First-principles data

formula, space group, system, theory, remark, "change in the work of rigid separation from the pure host value, per antimony atom [eV]", "ideal cleavage strength (rigid separation, estimated at the opening where the r2SCAN stress peaks) [GPa]", "estimated change in peak cohesive stress (σ_max − σ_max,pure)/σ_max,pure at the r2SCAN peak-traction opening [%]"
aluminum nitride, P6_3mc, "cleavage through a sheet of Sb on N sites in the (10-10) plane, wurtzite phase, Sb areal density 1.62 nm⁻², i.e. 1 per 4 in-plane primitive cells, no net charge, cleavage between atomic layers separated by 1.79 Å, mixed Al/N termination on each side", r²SCAN+rVV10 on r²SCAN geometries, not checked against measurements, -3.64, 40.1, -11.6